Calculated properties

Al(CH3)3 on Al/Ni-terminated NiAl(110) with 3.2 preadsorbed PF3 per nm², 0.94 nm² cell by rev-vdW-DF2 (remark: it may split as it lands) -> closest Al(ads)–Ni(surf) contact 2.49 Å, shortest adsorbate-surface Al-Al bond length 2.84 Å, closest C(ads)–Al(surf) contact 2.16 Å, r_max(Al–C), adsorbate-internal bonds 2.23 Å